Calculated properties

elimination of the cyclopentadienyl ligand from surface-bound Al(CH3CH(CH2)CH3)2(cyclopentadienyl), leaving Al(CH3CH(CH2)CH3)2* and cyclopentadienyl* on the Al-terminated (100) face of NiAl by rev-vdW-DF2 (remark: the barrier may be far too high, as the path may not begin at the reactant's lowest pose; the path may not begin at the reactant's pose) => Al-C distance in the transition state (breaking bond) 2.05 Å, magnitude of the transition state's imaginary frequency (rigid slab) 55 cm-1, net Bader charge on the adsorbate in the transition state -2.33 e, zero-point correction to the forward barrier -0.08 eV